crystal; symmetry; system; measured; method; remark; result
ordered Sn0.5Ge0.5In2Se4; R3m; -; -; GGA-PBEsol; -; density of states within about 0.4 eV of the Fermi level 0.277 states/eV per atom
Ir3Se2Te4; C2/m; -0.75% uniaxial strain along [100]; -; HSE; -; computed band gap 0.00 eV
Ni2Co2Fe; R3m; biaxial ε_∥ = -1.5%, (0001) plane; -; GGA-PBEsol; -; volume 10.3 Å³ per atom
ScLaO; P4/nmm; lattice parameters set to LaAlO values; -; GGA-PBEsol; -; "elastic constant C33 119.2 GPa; elastic constant C44 12.88 GPa; Poisson's ratio (Hill average) 0.377; longitudinal speed of sound in a polycrystal 4.482 km/s; transverse speed of sound in a polycrystal 1.993 km/s; elastic Debye temperature 239.5 K"
MnN; I4/mmm; biaxial ε_∥ = -1%, (100) plane; -; LDA; -; computed band gap 0.00 eV
MnLaOTe2; C2/m; -; -; r²SCAN; -; volume 23.4 Å³ per atom
Zn4Co3Fe; P4/mmm; -; -; SevenNet-l3i5 (machine-learned potential); -; "shear modulus (Hill average) 53.02 GPa; Young's modulus (Hill average) 141.8 GPa; elastic constant C11 216.6 GPa; elastic constant C12 87.21 GPa; elastic constant C13 127.2 GPa; elastic constant C33 195.0 GPa"
MoNb; R-3m; -; -; GGA-PBEsol; -; "density of states within about 0.2 eV of the Fermi level 0.853 states/eV per atom; mean Fermi velocity 6.049 10⁵ m/s; energy relative to the Imm2 structure 371.0 meV/atom"
Co4Pt5Zn; P4/mmm; -; -; GGA-PBEsol; -; "longitudinal speed of sound in a polycrystal 4.914 km/s; transverse speed of sound in a polycrystal 2.628 km/s; elastic Debye temperature 370.2 K"
V2NbTaPbO11; R3m; biaxial ε_∥ = -1%, (0001) plane; -; GGA-PBEsol; doubtful; hole mass (harmonic mean over directions) 1.976 m_e
ZnIr2YLa; Pmmn; at 3 GPa; -; r²SCAN; -; density of states within about 0.4 eV of the Fermi level 0.520 states/eV per atom
Pt2BaSb2; I4/mmm; -; Pt2BaSb2 (CaBe2Ge2 type, P4/nmm): band gap = 0 eV (a metal, no gap); r²SCAN; -; computed band gap 0.00 eV
AuBaGe3; I4mm; -; -; LAK; doubtful: it includes the strain energy of another functional's geometry; energy of formation -0.34 eV per atom
Ta6GeSb; Pm-3; -; -; MACE-MPA-0 (machine-learned potential); -; lowest optical phonon at the zone centre (negative if imaginary) 77.42 cm⁻¹
NbAlPb2O6; Fm-3m; -; -; SevenNet-l3i5 (machine-learned potential); -; volume 12.5 Å³ per atom
6H-SiC; -; P63mc symmetry prior to optimization; formation enthalpy = -65.2 kJ/mol, or -0.338 eV/atom (6H, 298 K); WC; -; energy of formation -0.26 eV per atom